Calculated properties

Task: estimate the result of a mean-field microkinetic model on optB88-vdW//rev-vdW-DF2 (worse than guessing on published processes) for thermal ALD of Ru on Ru(0001) using RuH2(PF3)4 and CH3OH (doses: 10 Pa for 2 s then 100 Pa for 10 s, with 5 s purges) (remark: this model missed its lab check; unlimited, CVD-like growth from an endless supply of gas).
Answer: net Ru growth per cycle (300 °C) 0.44 atoms/nm²